Crystal & Symmetry & expt. & Functional & Result \\
\hline
Pt2Ga2O7 & C2/m & - & r²SCAN & density 7.27 g/cm³; energy above competing phases 37 meV/atom; cohesive energy 4.61 eV/atom \\
Ba2CuTeO6 & #12 & - & r²SCAN+U & density 6.56 g/cm³; energy above competing phases -20 meV/atom \\
Sc$_{2}$TiNbCN$_{3}$ & P6$_{3}$mc & - & PBEsol & density 5.60 g/cm³; energy above competing phases 77 meV/atom; states at Fermi level 0.08 per eV per atom \\
LuBiTi2O7 & Ima2 & - & r²SCAN+U & density 7.31 g/cm³; energy above competing phases 23 meV/atom \\
Ge3Si2As & R-3m & - & r²SCAN+D4 & density 4.40 g/cm³; energy above competing phases 45 meV/atom \\
antimony telluroiodide & C2/m & SbTeI (orthorhombic): density 5.96 g/cm³ (X-ray density) & r²SCAN+D4 & density 5.74 g/cm³; energy above competing phases -24 meV/atom \\
lithium gallium tin antimonide (LiGa$_{2}$SnSb) & R3m & - & r²SCAN+rVV10 & density 5.33 g/cm³; energy above competing phases 16 meV/atom; cohesive energy 3.04 eV/atom; states at Fermi level 0.03 per eV per atom \\
PtTe2 & P-3m1 & density 10.16 g/cm³ (moncheite) & r²SCAN+D4 & density 9.91 g/cm³; energy above competing phases -81 meV/atom; states at Fermi level 0.40 per eV per atom \\
V-Fe-Ga-Al compound V$_{7}$Fe$_{17}$Ga$_{4}$Al$_{4}$ & I4mm & - & r²SCAN & density 7.18 g/cm³; energy above competing phases 64 meV/atom; cohesive energy 4.46 eV/atom; states at Fermi level 0.62 per eV per atom \\
lithium lanthanum platinum oxide (LiLaPt$_{2}$O$_{6}$) & Pmn2$_{1}$ & - & r²SCAN & density 9.00 g/cm³; energy above competing phases 123 meV/atom \\
magnesium titanium tantalum nitride (Mg$_{4}$Ti$_{3}$TaN$_{8}$) & R$\bar{3}$m & - & r²SCAN & density 5.57 g/cm³; energy above competing phases 6 meV/atom; cohesive energy 5.72 eV/atom; states at Fermi level 0.17 per eV per atom \\
silver cadmium gallium telluride (AgCd$_{2}$GaTe$_{4}$) & I$\bar{4}$2m & - & r²SCAN+rVV10 & density 5.86 g/cm³; energy above competing phases 6 meV/atom; cohesive energy 2.76 eV/atom \\
vanadium gold nitride (V$_{2}$Au$_{3}$N) & P$\bar{3}$m1 & - & PBEsol & density 14.33 g/cm³; energy above competing phases 6 meV/atom; states at Fermi level 0.53 per eV per atom \\
zinc hafnium molybdenum nitride (Zn$_{2}$HfMo$_{4}$N$_{8}$) & P2/m & - & r²SCAN & density 8.54 g/cm³; energy above competing phases -22 meV/atom; cohesive energy 5.41 eV/atom \\
Heusler CuAuZn$_{2}$ & - & - & r²SCAN & density 11.48 g/cm³; energy above competing phases 18 meV/atom; cohesive energy 2.70 eV/atom; states at Fermi level 0.23 per eV per atom \\
lithium platinum antimonide (Li$_{2}$PtSb) & F$\bar{4}$3m & - & r²SCAN & density 8.75 g/cm³; energy above competing phases -21 meV/atom; cohesive energy 3.57 eV/atom; states at Fermi level 0.30 per eV per atom \\
lanthanum erbium scandium oxide (LaErSc$_{2}$O$_{6}$) & Pmc2$_{1}$ & - & r²SCAN & density 6.45 g/cm³; energy above competing phases 29 meV/atom \\
CuTe3 & Im-3m & - & r²SCAN+rVV10 & density 7.03 g/cm³; energy above competing phases 163 meV/atom; cohesive energy 2.78 eV/atom; states at Fermi level 0.57 per eV per atom \\
KHg & P-1 & density 5.41 g/cm³ (KHg type, triclinic, X-ray density, calculated from measured cell) & r²SCAN & density 5.32 g/cm³; energy above competing phases -19 meV/atom; cohesive energy 0.92 eV/atom; states at Fermi level 0.37 per eV per atom \\
RbNaCaI$_{3}$Br & Pnma & - & r²SCAN & density 3.71 g/cm³; energy above competing phases 16 meV/atom; cohesive energy 3.09 eV/atom \\
germanium nitride & P$\bar{4}$3m & Ge3N4 (hexagonal): density 5.25 g/cm³ (powder, 298 K) & r²SCAN & density 5.57 g/cm³; energy above competing phases 184 meV/atom; cohesive energy 4.38 eV/atom \\
strontium arsenate & R$\bar{3}$m & - & r²SCAN & density 4.96 g/cm³; energy above competing phases -162 meV/atom; cohesive energy 5.12 eV/atom \\
cesium tin telluride (Cs$_{2}$Sn$_{2}$Te$_{5}$) & C2/c & - & r²SCAN+rVV10 & density 4.70 g/cm³; energy above competing phases 37 meV/atom; cohesive energy 2.97 eV/atom \\
potassium sodium gallium antimonide (K$_{2}$NaGaSb$_{2}$) & Ibam & - & r²SCAN+rVV10 & density 3.59 g/cm³; energy above competing phases -28 meV/atom; cohesive energy 2.50 eV/atom \\